First-principles data

Formula & Symmetry & System & Method & Remark & Defect formation enthalpy ΔH_f [eV] \\
\hline
Sc₂ZrS₃ & P6₃/mmc & neutral V_S defect (next to 6 Sc), 36-atom supercell, referenced to the pure elements & vdW-DF-C09 & doubtful: it includes the strain energy of another functional's geometry & 4.60 \\
MgYPt2 & Fm-3m & neutral Pt vacancy, 32-atom cell, from the pure elements & BEEF-vdW & doubtful: it includes the strain energy of another functional's geometry & 1.55 \\
Ba4Ag3Ga & Pmm2 & neutral Ag vacancy (site 1 of 3), 32-atom cell, from the pure elements & vdW-DF-C09 & doubtful: it includes the strain energy of another functional's geometry & 1.14 \\
Sc₄InC₂S & P6̄m2 & neutral S_In defect, 32-atom supercell, referenced to the pure elements & PET-MAD-S 1.6 (machine-learned potential) & - & -1.25 \\
CsRbAuP & Amm2 & neutral Au vacancy, 32-atom cell, from the pure elements & PBEsol & - & 1.79 \\
CaCoCuGe₂ & I4̄m2 & neutral Ge_Cu defect, 25-atom supercell, referenced to the pure elements & vdW-DF-cx & doubtful: it includes the strain energy of another functional's geometry & 0.79 \\
ZrTi₂Fe₃ & P4/mmm & neutral V_Ti defect, 54-atom supercell, referenced to the pure elements & r2SCAN+rVV10 & doubtful & 4.43 \\
Hf4ZrSe10 & C2/m & neutral Se vacancy (site 1 of 3), 45-atom cell, from the pure elements & r2SCAN+D3(BJ)-ATM & doubtful: it includes the strain energy of another functional's geometry & 3.55 \\
Cd₂Hg₂SeTe₃ & Amm2 & neutral Te_Cd defect (next to 2 Se and 2 Te), 32-atom supercell, referenced to the pure elements & PBEsol & - & 2.45 \\
IrSn4 & C2/m & neutral H interstitial, 30-atom cell, Ir-rich & vdW-DF-cx & doubtful: it includes the strain energy of another functional's geometry & 0.44 \\
AgCd₃PS₆ & Cc & neutral Cdᵢ defect, 44-atom supercell, referenced to the pure elements & HSE06 & doubtful: it includes the strain energy of another functional's geometry & 1.23 \\
Ba₂GaAl₄Si₃ & P4̄m2 & neutral Ga_Al defect (site 2 of 3), 30-atom supercell, referenced to the pure elements & HSE06 & doubtful: it includes the strain energy of another functional's geometry & -0.12 \\
CoAgCu4 & P4mm & neutral Ag-on-Co antisite, 54-atom cell, from the pure elements & PBEsol & - & 0.06 \\
BaSrCoWO₆ & F4̄3m & neutral Sr_Ba defect, 40-atom supercell, referenced to the pure elements & r2SCAN & not the ground state; doubtful: the cells may be in different spin or electronic states, so their differences needn't come from the stated change & -1.29 \\
Ti₆WIr₅ & Cmmm & neutral V_Ir defect (site 1 of 3), 36-atom supercell, referenced to the pure elements & r2SCAN & - & 2.08 \\
BaZn3Ga & I4mm & neutral Ga vacancy, 25-atom cell, from the pure elements & LDA & doubtful: it includes the strain energy of another functional's geometry & 1.53 \\
VSb₂Se₄ & C2/m & neutral Vac_V defect (site 2 of 2), 28-atom supercell, referenced to the pure elements & r2SCAN & doubtful: it includes the strain energy of another functional's geometry & 1.87 \\
YSO & Cmce & neutral V_S defect, 36-atom supercell, referenced to the pure elements & r2SCAN+rVV10 & - & 0.33 \\
SnSiO₃ & R3̄ & neutral Liᵢ defect, 30-atom supercell, referenced to the pure elements & PBEsol & - & 0.23 \\
Sn2Ge5Si9 & P1 & neutral Si vacancy (site 2 of 9), 32-atom cell, from the pure elements & vdW-DF-C09 & doubtful: it includes the strain energy of another functional's geometry & 1.31 \\
InBi₃Te₄ & I4/mmm & neutral V_Te defect (next to 4 Bi and 2 In), 40-atom supercell, referenced to the pure elements & LAK & doubtful: it includes the strain energy of another functional's geometry & -0.36 \\
CaCu₂Zn₃ & P6/mmm & neutral Zn_Cu defect, 36-atom supercell, referenced to the pure elements & r2SCAN & - & -0.10 \\
Sr₂MgZn₄Si₃ & P4̄m2 & neutral Nᵢ defect, 30-atom supercell, referenced to the pure elements & r2SCAN+SOC & doubtful: it includes the strain energy of another functional's geometry & -0.10 \\
HfNbNiSi₂ & C2/m & neutral Hfᵢ defect, 30-atom supercell, referenced to the pure elements & OFR2 & doubtful: it includes the strain energy of another functional's geometry & 4.50 \\
Hf₃Zr₃PdSb₂ & P31m & neutral V_Hf defect, 27-atom supercell, referenced to the pure elements & r2SCAN+rVV10 & doubtful: it includes the strain energy of another functional's geometry & 2.65 \\
Zn6S2SeTe3 & Cm & neutral Zn vacancy (site 6 of 6), 36-atom cell, from the pure elements & r2SCAN+D4 & - & 2.47 \\
paraelectric SbSI & Pnma & neutral Sb interstitial, 24-atom cell, from the pure elements & LDA & doubtful: it includes the strain energy of another functional's geometry & 2.05 \\
WMo₃S₆Se₂ & Imm2 & neutral V_S defect (site 2 of 3), 24-atom supercell, referenced to the pure elements & r2SCAN+rVV10 & - & 3.36 \\
Si₇Ge₄Sn₃ & Cm & neutral Sn_Si defect (site 5 of 7), 42-atom supercell, referenced to the pure elements & PET-OMAD-S (machine-learned potential) & - & 0.22 \\
Ca₂Pt₃Zn & R3̄m & neutral V_Pt defect, 24-atom supercell, referenced to the pure elements & SOGGA11 & doubtful: it includes the strain energy of another functional's geometry & 2.26 \\
Li₂TlI₃ & P4̄m2 & neutral Iᵢ defect, 48-atom supercell, referenced to the pure elements & r2SCAN & - & 1.06 \\
Sr₂Zn₃InAl₄ & P4̄m2 & neutral V_Al defect (site 1 of 3), 30-atom supercell, referenced to the pure elements & HSE06 & doubtful: it includes the strain energy of another functional's geometry & 1.48 \\